Simulation summary

| Formula | Case | Functional | Remark | Electronic energy of the Si–F bond-forming first transition state with respect to the separated reactants [kJ mol⁻¹] | Electronic energy change from the isolated reactants to transition state 2 (Si-Cl bond dissociation) [kJ mol⁻¹] |
|---|---|---|---|---|---|
| attack of the F⁻ ion on Si(SiH3)3–Cl (a cluster mimicking halogen-etched silicon) with Si–Cl bond cleavage under aqueous conditions | with 2 extra explicit water molecules and 1 M etchant, via an associative route | ωB97M-V/SMD//B3LYP-D4 | this method missed its lab check; no saddle was found, so a constrained structure stands in for it | -29.5 | -46.9 |